Simulation summary

[LAK on r²SCAN geometries] low-density amorphous InGaZnO4 (4.75 g/cm³), O atom (bonded to 1 In and 2 Zn; 2.62 Å from the defect) at interstitial H (charge -1; as a hydroxyl; nearest metals Ga at 2.5 Å, Zn at 2.5 Å, Ga at 2.9 Å, Zn at 2.9 Å and Zn at 3.2 Å) (remark: such values missed their lab check; a learned potential made the glass; metals trap two of the electrons, and in HSE06 such forms are almost never as stable as charge +1; includes a lasting rearrangement of the glass): nuclear quadrupole coupling constant C_Q of ¹⁷O = -3.82 MHz